Calculated properties

| crystal | space group | case | theory | remark | result |
|---|---|---|---|---|---|
| non-crystalline WO3 | - | reaction W-O + H2O → W-OH + H-O of one molecule with one W-O bond, single typical site: bond length 1.94 Å, W under attack with 6 O neighbors, departing O with 2 W neighbors and a bond angle of 121° | r2SCAN on r2SCAN+rVV10 geometries | barely checked against measurements; a learned potential made the glass; other bonds change too; its cells are open ones, with large voids; probably about 0.2 eV too low, to judge by coupled cluster on molecules; the search is unsure in glasses with a metal; the highest of 2 saddles; includes the molecule's move from another atom, where it may react more easily; a higher saddle may lie on the way | activation barrier (from the molecule's lowest state beside the bond) 1.46 eV |
| OH-terminated SiO2(101) (α-cristobalite, single silanols, 4.9 OH nm⁻²) | - | etch step (*CH2)2(*O)SiF + HF(g) + H2O(g) → (*CH2)2SiF2 + *OH + H2O(g) (HF breaking the Si-O back bond, with H2O as the proton's relay; CH2 in place of two of the site's O neighbours), supercell cross-section 1.63 nm² | r2SCAN+rVV10 | the saddle covers only a later part of the step | lower bound on the transition state's imaginary frequency 686 cm-1 |
| cubic yttrium oxide | Ia-3 | defect pair of a Zr-for-Y substitution and a Ge-for-Y substitution, ground-state configuration in each charge state | DD-r2SCAN | not checked against measurements | lowest principal value of the elastic dipole (positive if it expands the crystal) (charge 0) -8.1 eV; middle principal value of the elastic dipole (positive if it expands the crystal) (charge 0) -1.4 eV; highest principal value of the elastic dipole (positive if it expands the crystal) (charge 0) 0.1 eV |
| SiH3Cl adsorbed on the CH3-precovered Si-terminated NbSi2(10-12) surface (7.8 CH3/nm²) | - | cell cross-section 1.53 nm^2 | rev-vdW-DF2 | the surface itself rearranges; the layer rearranges into a higher form than its reference, and a lower one may exist; may include a further rebuilding of the surface | shortest bond from adsorbate Si to surface Nb 2.56 Å; shortest bond from adsorbate Si to surface Si 2.73 Å; shortest bond from adsorbate H to surface Nb 1.86 Å; longest Si-H bond length within the adsorbate 1.75 Å; Si-Cl bond length within the adsorbate 2.15 Å |
| MgO | Fm-3m | interstitial O, net spin 0 μB at charge 0 and 1 μB at charge -1 | r2SCAN | one charge is never the lowest (negative U); this method missed its lab check | transition level above valence band (0/-1) 4.23 eV; transition level below conduction band (0/-1) 1.46 eV |
| clean Cu(110) | - | C atom (in C3H9Si; bonded to 3 H and Si; one of 3 alike) of the adsorbed product of the step SiMe3(NMe2) → SiMe3* + NMe2*, adsorption density 0.93 nm⁻² | r2SCAN on r2SCAN+rVV10 geometries | the product may have lower forms | Bader charge of C (ground state) -0.70 e; Bader charge of C (with the core hole, counting its charge) -1.42 e; adsorbate's gain of Bader electrons with the core hole (which overstates the charge transfer) 0.56; range of the initial-state C 1s shifts over the like atoms (highest less lowest) 0.15 eV |
| anatase (titanium dioxide) | - | Mn-for-Ti substitution, charge state -2, S = 5/2, approximately D_2d symmetry | HSE06 | - | net spin on all the Mn atoms 4.53 electrons; net spin on all the O atoms 0.26 electrons; net spin on all the Ti atoms 0.21 electrons |
| 2L MoSSe (SeMoS–SMoSe, AbA BcB stacking) | - | biaxially strained by +4%, stacking written from the bottom layer up, anion sites capitalized | rev-vdW-DF2 | not checked against measurements | valence band maximum relative to the vacuum above -4.749 eV; conduction band minimum relative to the vacuum above -4.525 eV |
| MoP | P-6m2 | C trapped at a vacancy of P | RPBE on rescaled r2SCAN geometries | not checked against measurements | log10 of the vacancies per host atom needed to trap half of the C (100 °C) -59.3; log10 of the vacancies per host atom needed to trap half of the C (400 °C) -33.1; log10 of the vacancies per host atom needed to trap half of the C (800 °C) -20.9 |
| 3C-SiC | F-43m | Zn on Si's site, 3C polytype, charge +1, spin 3/2, about Td symmetry, nucleus: C with 4 Si at 1.89 Å, 2.95 Å from the atom with the most spin, mean of 12 alike | DD-PBE0 on HSE06 geometries | - | isotropic ¹³C hyperfine coupling a 2.85 MHz; axial ¹³C hyperfine coupling b (A∥ = a + 2b) 1.95 MHz; net spin on the atom (in its Voronoi cell) 0.052 electrons |
| aluminum nitride | P63mc | (10-10) cleavage through a layer of substitutional Si on Al sites, B4 structure, planar density of silicon atoms 1.62/nm², equivalent to 1 in 4 primitive cells of the plane, zero net cell charge, atomic layers 1.79 Å apart at the cleavage plane, each half ending in Al and N | r2SCAN | on a k-mesh that may miss the band edges | calculated band gap (at a rigid opening of 0.25 Å) 0.00 eV; calculated band gap (at a rigid opening of 0.4 Å) 0.00 eV; calculated band gap (at a rigid opening of 0.45 Å) 0.00 eV; calculated band gap (at a rigid opening of 0.65 Å) 0.00 eV; calculated band gap (at a rigid opening of 0.9 Å) 0.00 eV; calculated band gap (at a rigid opening of 1.4 Å) 0.26 eV |
| rutile tin dioxide | - | defect pair of a Sb-for-Sn substitution and a N-for-O substitution, ground-state configuration in each charge state | r2SCAN | not checked against measurements | transition level above valence band (+1/0) 0.95 eV; pressure coefficient of the transition level's height above the valence band (+1/0) -2 meV/GPa; pressure coefficient of the transition level's depth below the conduction band (+1/0) 55 meV/GPa |
| interstitial H near the HfO2/GaAs(110) interface | - | 1.7 Å into the amorphous HfO2 from interface 2, the lower (110) face of GaAs against HfO2, bonded to 1 O at charge +1, bonded to 1 Ga + 1 Hf at charge -1, Fermi level at the VBM of GaAs, against H2 molecules | HISS | one site in one model; its depth differs with its charge; not checked against measurements | formation energy (charge -1) 1.37 eV |
| bilayer of WSiGeN4 (N-Si-N-W-N-Ge-N from the bottom) midway between AbBcBbA BcCaCcB and AbBcBbA CaAbAaC stacking | - | stacking listed bottom to top, anions in uppercase | rev-vdW-DF2 | not checked against measurements | energy relative to AbBcBbA BcCaCcB stacking 9.98 meV per unit cell; interlayer spacing between the facing atomic planes 3.032 Å; electrostatic potential step (vacuum above minus below) -1011.9 mV |
| amorphous multicomponent oxide with In, Ga and Zn cations in a mole ratio of 1:1:2 | - | O atom (of those within 4 Å) whose 1s level changes most at an O vacancy holding one H (charge +1) | LAK on r2SCAN geometries | such values missed their lab check; a learned potential made the glass; some sites include a lasting rearrangement of the glass | size of the quadrupole coupling C_Q of ¹⁷O (mean over the 3 sites where it's bonded to 1 In and 2 Ga) 5.24 MHz; size of the quadrupole coupling C_Q of ¹⁷O (mean over the 5 sites where it's bonded to 1 In, 1 Ga and 2 Zn) 2.66 MHz |
| zinc telluride | - | Mo-for-Zn substitution, using elemental reference phases for the atomic chemical potentials | HSE06 | a hybrid suits this metal reservoir poorly; not checked against measurements | formation energy with Fermi level in mid gap 3.17 eV; most stable charge with Fermi level in mid gap 0.00 e; formation energy with Fermi level at valence band top (charge +2) 2.14 eV; formation energy with Fermi level at valence band top (charge +1) 2.36 eV; formation energy with Fermi level at valence band top (charge -1) 5.19 eV |
| reaction of RhF6 with CH3SH to form Rh(CH3S)F5 and HF in the gas phase | - | - | r2SCAN-D4//ωB97X-D3(BJ) | the same calculation in ωB97M-V missed its lab check on transition metals' reaction enthalpies; spin-contaminated; a ground state's spin is unsure; a species has a lower, rearranged form | reaction enthalpy at 298 K -149.9 kJ/mol |
| baddeleyite (zirconia) | - | defect pair of a Cl-for-O substitution and a C-for-O substitution, charge -2, spin 1/2, on the O site with 4 Zr at a mean 2.21 Å and the O site with 3 Zr at a mean 2.09 Å, about C1 symmetry, nucleus: O with 4 Zr at 2.15 to 2.28 Å, 3.75 Å from the atom with the most spin | PBEsol on HSE06 geometries | - | isotropic ¹⁷O hyperfine coupling a 0.08 MHz; axial ¹⁷O hyperfine coupling b (A∥ = a + 2b) -2.57 MHz; net spin on the atom (in its Voronoi cell) 0.025 electrons |
| amorphous multicomponent oxide with In, Ga and Zn cations in a mole ratio of 3:1:2 | - | O atom (neighbours Zn at 1.95 Å (which has 4 O), In at 2.13 Å (5 O), In at 2.16 Å (5 O), In at 2.17 Å (6 O); 2.59 Å from the defect) at an O vacancy (charge 0; the missing O was bonded to 4 In; nearest metals In at 2.0 Å, In at 2.1 Å, In at 2.2 Å, In at 2.6 Å and Ga at 3.5 Å) | LAK on r2SCAN geometries | such values missed their lab check; a learned potential made the glass; includes a lasting rearrangement of the glass | quadrupole coupling C_Q of ¹⁷O 2.04 MHz; field-gradient asymmetry η 0.80 |
| monoclinic hafnium oxide | P21/c | defect pair of a vacancy on the O sublattice and a Sr-for-Hf substitution, at the O site with 3 Hf neighbors (average distance 2.08 Å), spin moment 0 μB in the +2 charge state and 1 μB in the +1 charge state, with the +1 charge state in a metastable structure | DD-r2SCAN | one charge is never the lowest (negative U); the host also self-traps holes; such barriers missed their lab check, and real ones can be far lower | classical capture barrier from the configuration-coordinate curves (hole capture at charge +1) 2.12 eV; Marcus capture barrier (hole capture at charge +1) 1.57 eV |
| germanium | - | defect pair of a Ge vacancy and substitutional Ga, at the measured lattice, charge 0, spin 1/2, about Cs symmetry, nucleus: Ge with 4 Ge at 2.45 to 2.47 Å, 4.15 Å from the atom with the most spin | PBEsol on HSE06 geometries | sensitive to the k-mesh | net spin on the atom (in its Voronoi cell) 0.026 electrons |
| amorphous gallium-zinc oxide (1:5 Ga:Zn) | - | Ga atom (neighbours O at 1.81, 1.82 and 1.82 Å; H at 1.74 Å; nearest metal Ga at 3.03 Å; 1.74 Å from the defect) at an O vacancy holding one H (charge +1; as H on metal; the missing O was bonded to 2 Ga and 1 Zn; nearest metals Ga at 1.9 Å, Ga at 2.0 Å, Zn at 2.6 Å, Zn at 3.0 Å and Zn at 3.4 Å) | HSE06 ΔSCF on r2SCAN geometries | not checked against measurements; a learned potential made the glass; without the cell's charged background, about 0.2 eV higher per unit of positive charge | core-level Ga 2p binding-energy shift (relative to its element's mean in the defect-free film) 0.47 eV |
| clean Co(0001) | - | band of the Mo-Cl stretch of Cl bonded to two Co and Mo (one mode per cell) at the reacting site after the step MoCl5 → MoCl4* + Cl*, supercell cross-section 0.8 nm² | r2SCAN+rVV10 | the product may have lower forms | mean length of the stretching bonds 2.413 Å; Cartesian force constant between the bond's two atoms (along the bond) 6.4 eV/Å²; share of the named motion in the band 63 % |
| 1,1,1,5,5,5-hexafluoro-4-hydroxypent-3-en-2-one on clean Ta(110) | - | molecular adsorption, coverage 0.81 nm⁻² | rev-vdW-DF2 | - | shortest bond from adsorbate O to surface Ta 2.11 Å |
| beta-gallium oxide | C2/m | Te-for-O substitution, charge +1, spin 1/2, on the O site with 3 Ga at a mean 1.91 Å, about Cs symmetry, nucleus: Ga with 4 O at 1.82 to 1.89 Å, 3.12 Å from the atom with the most spin, mean of 2 alike | HSE06 | this charge is never the stable one | quadrupole coupling eQVzz/h of ⁶⁹Ga 18.3 MHz; field-gradient asymmetry η 0.40; net spin on the atom (in its Voronoi cell) 0.009 electrons; net s spin on the atom (in its PAW sphere) -0.002 electrons; net p spin on the atom (in its PAW sphere) -0.002 electrons; net d spin on the atom (in its PAW sphere) 0.001 electrons |
| unbroken Si–O bond near the interface of nitrided SiO2 on (001) silicon | - | 0.9 Å into the amorphous SiO2 from interface 1, total charge 0, reaction: among the atoms of Si-O + HF, a step that breaks F-H and forms Si-F and O-H | r2SCAN | one path at one site in one model; a more direct path may be much lower; not checked against measurements | energy of the transition state relative to the neutral site alone and HF in the gas 1.37 eV |
| H-terminated Si(100)-(2×1) (one H per dimer atom) | - | one impact of a neutral 50 eV Ar atom, incident at 0° to the surface normal, trajectory 0.35 Å from H (height 1.4 Å above the top) and 0.28 Å from a top-level Si, 0 K slab | r2SCAN molecular dynamics | one trajectory, not a mean | greatest depth of the Ar (below the host's highest atom, negative above it) 0.35 Å; closest approach of the projectile to any H atom 1.47 Å; closest approach of the projectile to any Si atom 1.42 Å; greatest recoil energy of any of the slab's Si atoms 31.84 eV; greatest recoil energy of any of the slab's H atoms 6.08 eV |
| Si dangling bond (backed by two Si and one Ge) with added F near the interface of SiO2 on Si0.5Ge0.5(001) strained to Si | - | z = 0.8 Å into Si0.5Ge0.5, with z = 0 at interface 2 | HSE06 | one site in one model; the site was built around H, so may be tight; a lower structure may be missing; not checked against measurements | binding energy (positive if bound) relative to interstitial F 8.4 Å into the Si0.5Ge0.5 (Fermi level at the VBM of Si0.5Ge0.5) 2.65 eV; binding energy (positive if bound) relative to interstitial F 8.4 Å into the Si0.5Ge0.5 (Fermi level at mid-gap of Si0.5Ge0.5) 3.00 eV; binding energy (positive if bound) relative to interstitial F 8.4 Å into the Si0.5Ge0.5 (Fermi level at the CBM of Si0.5Ge0.5) 2.31 eV |
| the product complex of the gas-phase ligand exchange GaHF2 + AlH3 → GaH2F + AlH2F | - | singlet | PW6B95-D3(BJ)//ωB97X-D3(BJ) | not checked against measurements | enthalpy at 298 K relative to the separated reactants -283.4 kJ/mol |
| intermediate for Si-N bond breaking in wet etching of SiCN by aqueous H2F3⁻ (cluster model Si(CH3)(OH)2-NHSiH3) | - | 3 further explicit waters, etchant at 1 mol/L, associative path; at this point: adduct | B3LYP-D4/C-PCM | - | Si-N distance (bond to the leaving group) 2.091 Å; Si-F distance (new bond) 1.713 Å; angle between the new bond and the bond to the leaving group 173 degrees |
| amorphous Al2O3 with 7.2 OH per nm² | - | band of the bend of OH bonded to Al (mixed with the Al-O stretch of OH bonded to Al; motion of the slab's own bonds; the higher in wavenumber of 2 such; one mode per cell) at the reacting site before the step O-H* + HfCl4 → O-HfCl3* + HCl, 1.1 nm² cell | rev-vdW-DF2 | such values missed their lab check in r2SCAN+rVV10; one small patch, and a learned potential made the glass; other bonds also changed, which the equation doesn't show | harmonic wavenumber 727 cm-1 |
| wz-CdSe (P6_3mc) with 1.39% Br substitution on the Se sublattice, 2.4×10²⁰ cm⁻³ | - | regular array of uncharged dopant atoms, r2SCAN+rVV10-optimized cell of the undoped host, spin-orbit effects omitted | r2SCAN | the same calculation in HSE06 missed its lab check | Fermi level above the valence band edge 1.921 eV; rise of the absorption edge 0.892 eV; optical effective mass of the electrons 0.262 m_e; unscreened plasma energy 1.13 eV |